Simulation summary

We ran r²SCAN on the Σ9 (552)/(-1-12)[1-10] asymmetric tilt grain boundary in bcc Fe (remark: r2SCAN probably overstates its magnetism) and found that its shortest Fe-Fe distance is 2.26 Å.